DFT results

Task: estimate the r²SCAN+rVV10 result for the (102) surface of NaGaSe2 (I-42d).
Answer: surface energy 0.52 J/m2

Task: estimate the PBEsol result for the (11$\bar{2}$2) AlBe$_{3}$CuO$_{5}$ surface (P6$_{3}$mc, #186) (remark: may be polar).
Answer: surface energy 1.84 J/m2

Task: estimate the r2SCAN result for the (010) Zn$_{2}$Mg$_{5}$O$_{7}$ surface (Cmc2$_{1}$, #36).
Answer: surface energy 1.37 J/m2

Task: estimate the r2SCAN result for the (111) Ti$_{2}$Pr$_{2}$O$_{7}$ surface (Fd$\bar{3}$m, #227) (remark: may be polar).
Answer: surface energy 1.23 J/m2

Q: What does r2SCAN give for the (001) Ag$_{5}$Au$_{2}$In$_{5}$S$_{12}$O$_{48}$ surface (P2/m, #10)?
A: The surface energy is 0.31 J/m2.

Q: What does r2SCAN give for the (211) Heusler AlNbRu$_{2}$ surface?
A: The surface energy is 3.14 J/m2.

Task: estimate the r²SCAN+rVV10 result for the (111) ZnCu$_{2}$La$_{2}$SrTe$_{3}$Se$_{3}$ surface (Cm, #8).
Answer: surface energy 0.58 J/m2

Q: What does r2SCAN give for the (10$\bar{1}$2) AlBe$_{2}$Co$_{3}$ surface (P$\bar{3}$m1, #164) (without spin polarization)?
A: The surface energy is 2.78 J/m2.